First-principles data

crystal & space group & system & method & remark & result \\
\hline
interstitial-type Ga defect near the boundary of non-crystalline Al₂O₃ on non-crystalline InGa₃Zn₂O₈ & - & 6.8 Å into the amorphous InGa3Zn2O8 from interface 1, bonded to 4 O at charge +3, bonded to 1 In + 3 O at charge +1 & TASK & one site in one model; shallow levels aren't counted & stable charge with the Fermi level at the VBM of amorphous InGa3Zn2O8 3 e; stable charge with the Fermi level at the CBM of amorphous InGa3Zn2O8 1 e \\
a-In–Ga–Zn–O with cation ratio In:Ga:Zn = 1:1:2 & - & O atom (neighbours Zn at 1.92 Å (which has 3 O), Ga at 1.93 Å (4 O), Zn at 2.11 Å (5 O), In at 2.17 Å (6 O); 2.55 Å from the defect) at an O vacancy holding one H (charge -1; as H on metal; the missing O was bonded to 1 In, 1 Ga and 2 Zn; nearest metals In at 1.7 Å, Zn at 2.1 Å, Zn at 2.2 Å, Ga at 2.6 Å and Ga at 3.5 Å) & LAK ΔSCF on r2SCAN geometries & not checked against measurements; a learned potential made the glass; metals trap two of the electrons, and in HSE06 such forms are almost never as stable as charge +1; without the cell's charged background, about 0.2 eV higher per unit of positive charge & core-level O 1s binding-energy shift (relative to its element's mean in the defect-free film) -0.24 eV \\
AlN & P63mc & ordered alloy with Bi on 1 of 8 N sites, wurtzite structure, neutral Al8N7Bi cell of symmetry P3m1, in shear on (10-10) along [-12-10], other stresses relaxed & GGA-PBEsol & - & true shear stress (at 1.4% shear strain) 1.06 GPa; true shear stress (at 3.5% shear strain) 2.61 GPa; true shear stress (at 7% shear strain) 4.96 GPa; true shear stress (at 10.5% shear strain) 6.72 GPa; true shear stress (at 14% shear strain) 7.55 GPa; true shear stress (at 17.5% shear strain) 7.97 GPa \\
the gas-phase insertion Ta(CH3)3Cl2 + SiCl2 → Ta(SiCl3)(CH3)3Cl & - & - & ωB97X-D3(BJ) & - & Ta-Cl distance (broken bond, in the product) 3.98 Å; Ta-Cl Mayer bond order (broken bond, in the product) 0.03; Ta-Si distance (new bond in the product) 2.67 Å; Ta-Si Mayer bond order (new bond in the product) 0.83; Si-Cl distance (new bond in the product) 2.07 Å; Si-Cl Mayer bond order (new bond in the product) 1.13 \\
cubic diamond (carbon) & - & substitutional Co impurity (Co_C), N↑ − N↓ equivalent to 1 μB at q = 0 and 2 μB at q = -1 & HISS & such values missed their lab check & emission width at 0 K (hole capture at charge -1) 0.26 eV \\
molybdenum (110) surface with half a monolayer of oxygen adsorbed in three-fold hollows in a (2×1) pattern & - & reaction MoO2Cl2 → MoO2Cl* + Cl* (dissociative adsorption), lateral cell area of 1.12 nm² & r2SCAN+rVV10 & other bonds change too; the path was followed in a higher electronic state & zero-point correction to the reaction energy (from the separated reactants to the product) 0.02 eV \\
ordered Mg₀.₁₂₅Zn₀.₈₇₅Se & F-43m & Y atom occupying a Zn lattice site (Y_Zn), ordered alloy, Wyckoff 4b, NN: 4 Se, d_avg = 2.47 Å, Δμi = 0 vs. pure elements & rev-vdW-DF2 with HSE06 band edges & not checked against measurements & formation energy with Fermi level in mid gap -1.69 eV; most stable charge with Fermi level in mid gap 1 e \\
Al(CH₃)₂Cl* → Al(CH₃)Cl* + CH₃* on Cp-precovered (3.7 nm⁻²) Al/Ni-terminated NiAl(110) & - & lateral cell area: 1.64 nm² & harmonic transition-state theory on optB88-vdW//rev-vdW-DF2 & the same calculation in rev-vdW-DF2 missed its lab check on clean surfaces' barriers; may be too fast, as any rise to the separated fragments isn't counted & log10 of the forward rate constant in s⁻¹ (200 °C) 0.7; log10 of the forward rate constant in s⁻¹ (300 °C) 2.4; log10 of the forward rate constant in s⁻¹ (400 °C) 3.7; log10 of the reaction probability per collision from the gas (300 °C, if the layer doesn't block it) -8.0 \\
a-SiO₂ terminated by OH at an areal density of 4.1 nm⁻² & - & band of the rock of CH3 bonded to Si (the 2nd highest in wavenumber of 3 such; one mode per cell) at the reacting site after the step O-H* + SiMe3(NEt2) → O-SiMe2(NEt2)* + CH4, A_cell = 1.5 nm² & GGA-PBEsol & not checked against measurements; one small patch, and a learned potential made the glass; the product may have lower forms; rough, from few k-points & infrared intensity (per cell, summed over both in-plane directions) 11 km/mol \\
missing O atom near the interface of amorphous HfO₂ with amorphous Al₂O₃ & - & layer: amorphous Al₂O₃, distance from interface 1: 0.1 Å, bonded atoms: 1 Al + 2 Hf & HSE & one site in one model; a nearby site is lower; a lower state of another sort isn't counted; this method missed its lab check & effective correlation energy U (charge 0) 0.96 eV \\
gas-phase ligand exchange Sc(Me-amd)Cp2 + SiH3N(CH3)2 → Sc(N(CH3)2)Cp2 + SiH3N(C(CH3)(NCH3))(CH3) & - & Me-amd: N,N'-dimethylacetamidinate & PBE0-D3(BJ)//ωB97X-D3(BJ) & not checked against measurements & transition-state enthalpy at 298 K (relative to the separated reactants, singlet path, step 2 of 2) 69.0 kJ/mol \\
hafnium diboride (HfB₂) & P6/mmm & Os interstitial defect (Osᵢ) & RPBE on r2SCAN geometries & not checked against measurements; may not be converged with the cell's size; it pushes an atom of B off its site & solution energy (against bulk Os) 9.73 eV \\
amorphous In-Ga-Zn oxide (In:Ga:Zn = 5:1:3) & - & Zn atom (bonded to 5 O; 3.13 Å from the defect) at an O vacancy holding one H (charge -1; as H on metal; the missing O was bonded to 1 In, 1 Ga and 1 Zn; nearest metals Zn at 1.5 Å, In at 2.1 Å, Ga at 2.5 Å, Zn at 3.3 Å and Zn at 3.4 Å) & r²SCAN & not checked against measurements; a learned potential made the glass; it may ionize in a larger cell; metals trap two of the electrons, and in HSE06 such forms are almost never as stable as charge +1; without the cell's charged background, about 0.2 eV higher per unit of positive charge; with the core hole its sign may differ & initial-state Zn 1s binding-energy shift (relative to its element's mean in the defect-free film) -0.30 eV; initial-state Zn 1s binding-energy shift (relative to the same atom without the defect) -0.09 eV \\
bare (0001) face of beta-Si₃N₄ & - & surface N atom (bonded to 2 Si, and to Ta of the adsorbate; level with the adsorbate-free surface's top heavy atom) beside intact adsorbed Ta(NMe2)5, coverage = 0.67/nm2 & PBEsol ΔSCF on r2SCAN+rVV10 geometries & its lab check passed, but had no case like this; the surface is metastable, as it has a lower form; at best metastable, as a reacted form is lower & core-level N 1s binding energy (from the vacuum level of the adsorbate-free surface, calibrated to one measured line) 402.77 eV; core-level N 1s binding-energy shift (relative to the substrate's own line) -0.05 eV \\
5-atom Pd cluster on the bare TiC(100) surface & - & minimum-energy configuration found, non-reacted with the surface & r2SCAN+rVV10 & this method missed its lab check & binding energy per atom against isolated adatoms (positive if bound) 0.42 eV; energy to detach one atom as an isolated adatom 0.50 eV; binding energy per atom against free atoms (positive if bound) 3.94 eV; energy to split into adsorbed clusters of 3 and 2 atoms 0.74 eV \\
an extra Y atom in amorphous SiOCN with 11% H & - & charge +2, Fermi level at mid-gap, mean over cells' lowest sites & r²SCAN & not checked against measurements; the glass is a bond-switching model & solution energy (against bulk Y) 0.13 eV; solution energy (against a free Y atom) -3.98 eV \\
rhombohedral lanthanum aluminium oxide & R-3c & Ti atom occupying an Al lattice site (Ti_Al), N↑ − N↓ equivalent to 0 μB at q = +1 and 1 μB at q = 0 & DD-r2SCAN & - & mass-weighted displacement ΔQ between the charge states (+1/0) 1.82 amu^½ Å; largest displacement of an atom between the charge states (+1/0) 0.10 Å \\
amorphous gallium zinc oxide with an atomic Ga:Zn ratio of 1:2 & - & Zn atom (neighbours O at 1.92, 2.06 and 2.28 Å; H at 1.55 Å; nearest metal Zn at 3.26 Å; 1.55 Å from the defect) at interstitial H (charge -1; as H on metal; nearest metals Zn at 1.6 Å, Ga at 2.9 Å, Zn at 3.0 Å, Zn at 3.2 Å and Ga at 3.4 Å) & r²SCAN & not checked against measurements; a learned potential made the glass; usually not the lowest form at this charge; without the cell's charged background, about 0.2 eV higher per unit of positive charge; with the core hole its sign may differ & initial-state Zn 1s binding-energy shift (relative to its element's mean in the defect-free film) -0.10 eV; initial-state Zn 1s binding-energy shift (relative to the same atom without the defect) -0.34 eV \\
trigonal yttrium oxide fluoride & - & As atom occupying an O lattice site (As_O) & r²SCAN & - & unpaired electrons (charge +7) 0.0; unpaired electrons (charge +5) 0.0; unpaired electrons (charge +3) 0.0; unpaired electrons (charge +1) 0.0; unpaired electrons (charge 0) 1; unpaired electrons (charge -1) 0.0 \\
initially bare tetragonal SrTiO3(001), TiO2-ended, after replacing 14.9 O per nm² by S & - & 1.21 nm² cell & r2SCAN+rVV10 & a rebuilt layer, which a real surface needn't reach; from a provisional projection & mean ICOHP of the intact back bonds to O before the modification (lifted surface Ti bonded to 3 S of the added atoms) -5.66 eV; mean ICOHP of the intact back bonds to O after the modification (lifted surface Ti bonded to 3 S of the added atoms) -6.40 eV \\
reaction Rh(C2H4)2(Cp)* → Rh(C2H4)2* + (Cp)* on Rh(111) precovered with 10.2 O per nm² & - & lateral cell area: 1.57 nm² & rev-vdW-DF2 & this method missed its lab check on clean surfaces' barriers; the barrier may be too high, as the path starts above the reactants' lowest state; the clean surface's value is doubtful; DFT didn't follow the whole path; it binds differently on the clean surface & energy of the transition state less that on the clean surface, both relative to the gas 1.18 eV \\
In dangling bond with two P and one O back bonds near the interface between HfO₂ and In-terminated InP(001) & - & 0.9 Å into the InP from interface 2, the lower cation-terminated (001) face of InP against HfO2, total charge +1, reaction: In-H → bare In + H in a nearby bond & HISS & one path at one site in one model; an end point may not be fully relaxed; more than one step, with one saddle converged; the products have a lower arrangement; not checked against measurements & reverse barrier 0.58 eV \\
Mo3Si & Pm-3n & Sb on Mo's site, rich limits set by the pure elements or spontaneous vacancies, ignoring other compounds & PBEsol on r2SCAN geometries & not checked against measurements & solution energy (Mo-rich, Sb from bulk Sb) 3.43 eV; solution energy (Si-rich, Sb from bulk Sb) 2.93 eV \\
GaN(0001)–Al₂SiO₅ interface structure & - & Ga atom (bonded to 1 F at 1.84 Å and 3 N at 1.92 to 1.94 Å; bonded to the added F; 1.0 Å into the GaN from the interface at the Ga face (0001) of GaN) at a Ga dangling bond (backed by three N) with added F (charge 0; 0.2 Å into the GaN from the interface at the Ga face (0001) of GaN) in a stack & r2SCAN ΔSCF on HSE06 geometries & atoms' shifts narrowly missed their lab check; one small model of the interface & core-level Ga 2p binding-energy shift (relative to the mean line inside the GaN without the defect) 0.51 eV \\